Computed values

DFT-r2SCAN predicts that Mn3O4 (manganese(II,III) oxide) (space group Cmcm, #63) has a density of 5.51 g/cm³, a cohesive energy of 5.00 eV/atom and a states at Fermi level of 0.17 per eV per atom. When Mn3O4 (I41/amd) is measured, the cohesive energy is 3226.6 kJ/mol, or 4.7774 eV per atom (enthalpy of atomisation at 298 K). When Mn3O4 (hausmannite, I41/amd) is measured, the density is 4.7 g/cm³.
r2SCAN+U gives CeU2O7 (space group Imm2, #44) a density of 9.63 g/cm³ and an energy above competing phases of 162 meV/atom.
r2SCAN+D4 gives 1T-rhodium ditelluride a density of 8.24 g/cm³, an energy above competing phases of 39 meV/atom and a states at Fermi level of 0.53 per eV per atom. As measured, it has a density of 8.26 g/cm³ (X-ray density).
r2SCAN+U predicts that Ba2Co3O8 (space group P-1, #2) has a density of 5.36 g/cm³ and an energy above competing phases of 123 meV/atom.